Formula, System, Method, Remark, Initial-state Zn 1s core-level binding energy shift relative to the Zn average in the defect-free film [eV], Initial-state chemical shift of the Zn 1s XPS binding energy from the same atom's defect-free value [eV]
In-Zn-O in the amorphous phase (In:Zn at. ratio 1:2), "Zn atom (bonded to 4 O; 2.09 Å from the defect) at an O vacancy holding one H (charge +1; as H on metal; the missing O was bonded to 5 Zn; nearest metals Zn at 1.9 Å, Zn at 2.0 Å, Zn at 2.1 Å, Zn at 2.4 Å and Zn at 2.5 Å)", r2SCAN, "not checked against measurements; a learned potential made the glass; without the cell's charged background, about 0.2 eV higher per unit of positive charge; with the core hole its sign may differ", 0.26, -0.07
a-In–Ga–Zn–O with cation ratio In:Ga:Zn = 5:1:6, "Zn atom (bonded to 3 O; to 4 O without the defect; 1.63 Å from the defect) at an O vacancy (charge 0; the missing O was bonded to 1 In, 1 Ga and 2 Zn; nearest metals Ga at 1.4 Å, Zn at 1.6 Å, Zn at 1.7 Å, In at 2.7 Å and Zn at 3.3 Å)", r2SCAN, not checked against measurements; a learned potential made the glass; with the core hole its sign may differ, 1.21, 0.95
In-Zn-O in the amorphous phase (In:Zn at. ratio 1:3), "Zn atom (neighbours O at 1.88, 1.90 and 1.93 Å; nearest metal Zn at 2.95 Å; 2.45 Å from the defect) at an O vacancy (charge +2; the missing O was bonded to 4 Zn; nearest metals Zn at 1.9 Å, Zn at 2.1 Å, Zn at 2.4 Å, Zn at 2.9 Å and Zn at 2.9 Å)", r2SCAN, "not checked against measurements; a learned potential made the glass; without the cell's charged background, about 0.2 eV higher per unit of positive charge; with the core hole its sign may differ", 0.70, 0.85
a-In–Ga–Zn–O with cation ratio In:Ga:Zn = 1:1:4, "Zn atom (bonded to 3 O and 1 H; to 4 O without the defect; 1.43 Å from the defect) at an O vacancy holding one H (charge -1; as H on metal; the missing O was bonded to 1 Ga and 2 Zn; nearest metals Zn at 1.4 Å, Ga at 1.8 Å, Zn at 2.0 Å, Zn at 3.4 Å and In at 3.6 Å)", r2SCAN, "not checked against measurements; a learned potential made the glass; it may ionize in a larger cell; metals trap two of the electrons, and in HSE06 such forms are almost never as stable as charge +1; without the cell's charged background, about 0.2 eV higher per unit of positive charge; with the core hole its sign may differ", 0.47, 0.78
Ga-Zn-O in the amorphous phase (Ga:Zn at. ratio 1:5), "Zn atom (bonded to 4 O; 3.75 Å from the defect) at interstitial H (charge -1; as a hydroxyl; nearest metals Zn at 2.3 Å, Zn at 2.3 Å, Zn at 2.4 Å, Zn at 2.4 Å and Zn at 2.5 Å)", r2SCAN, "not checked against measurements; a learned potential made the glass; it may ionize in a larger cell; metals trap two of the electrons, and in HSE06 such forms are almost never as stable as charge +1; includes a lasting rearrangement of the glass; without the cell's charged background, about 0.2 eV higher per unit of positive charge; with the core hole its sign may differ", -0.18, -0.20
amorphous In-Zn oxide (In:Zn = 1:1), "Zn atom (bonded to 4 O; 2.50 Å from the defect) at interstitial H (charge -1; as a hydroxyl; nearest metals Zn at 2.4 Å, Zn at 2.5 Å, Zn at 2.6 Å, Zn at 2.8 Å and In at 3.3 Å)", r2SCAN, "not checked against measurements; a learned potential made the glass; it may ionize in a larger cell; metals trap two of the electrons, and in HSE06 such forms are almost never as stable as charge +1; without the cell's charged background, about 0.2 eV higher per unit of positive charge; with the core hole its sign may differ", 0.16, 0.47
Ga-Zn-O in the amorphous phase (Ga:Zn at. ratio 1:1), "Zn atom (bonded to 4 O; to 5 O without the defect; 2.14 Å from the defect) at an O vacancy (charge 0; the missing O was bonded to 1 Ga and 2 Zn; nearest metals Ga at 1.5 Å, Zn at 1.8 Å, Zn at 2.1 Å, Ga at 2.8 Å and Ga at 3.3 Å)", r2SCAN, not checked against measurements; a learned potential made the glass; with the core hole its sign may differ, 0.54, 0.51
a-In–Ga–Zn–O with cation ratio In:Ga:Zn = 1:1:2, "Zn atom (bonded to 4 O; 2.73 Å from the defect) at interstitial H (charge -1; as H on metal; nearest metals Ga at 1.6 Å, In at 2.2 Å, Zn at 2.6 Å, Zn at 2.7 Å and Ga at 3.6 Å)", r2SCAN, "not checked against measurements; a learned potential made the glass; usually not the lowest form at this charge; includes a lasting rearrangement of the glass; without the cell's charged background, about 0.2 eV higher per unit of positive charge; with the core hole its sign may differ", -0.35, -0.15
a-In–Ga–Zn–O with cation ratio In:Ga:Zn = 2:1:3, "Zn atom (bonded to 4 O; 3.63 Å from the defect) at interstitial H (charge -1; as H on metal; nearest metals Zn at 1.7 Å, Zn at 1.7 Å, Zn at 2.5 Å, Zn at 2.7 Å and In at 3.0 Å)", r2SCAN, "not checked against measurements; a learned potential made the glass; usually not the lowest form at this charge; includes a lasting rearrangement of the glass; without the cell's charged background, about 0.2 eV higher per unit of positive charge; with the core hole its sign may differ", -0.20, 0.23
a-In–Ga–Zn–O with cation ratio In:Ga:Zn = 5:1:3, "Zn atom (bonded to 4 O; 2.97 Å from the defect) at interstitial H (charge +1; as a hydroxyl; nearest metals Zn at 2.3 Å, Zn at 2.4 Å, Zn at 2.6 Å, In at 2.8 Å and Zn at 3.0 Å)", r2SCAN, "not checked against measurements; a learned potential made the glass; without the cell's charged background, about 0.2 eV higher per unit of positive charge; with the core hole its sign may differ", 0.25, 0.05
In-Zn-O in the amorphous phase (In:Zn at. ratio 5:1), "Zn atom (bonded to 5 O; 3.15 Å from the defect) at an O vacancy (charge 0; the missing O was bonded to 2 In and 1 Zn; nearest metals In at 1.2 Å, In at 2.1 Å, Zn at 2.2 Å, Zn at 3.1 Å and In at 3.4 Å)", r2SCAN, not checked against measurements; a learned potential made the glass; with the core hole its sign may differ, -0.18, 0.01
a-In–Ga–Zn–O with cation ratio In:Ga:Zn = 1:3:6, "Zn atom (bonded to 4 O; 2.60 Å from the defect) at interstitial H (charge -1; as H on metal; nearest metals Zn at 1.6 Å, Zn at 1.8 Å, Zn at 2.6 Å, Ga at 2.9 Å and Ga at 3.4 Å)", r2SCAN, "not checked against measurements; a learned potential made the glass; usually not the lowest form at this charge; includes a lasting rearrangement of the glass; without the cell's charged background, about 0.2 eV higher per unit of positive charge; with the core hole its sign may differ", -0.05, 0.06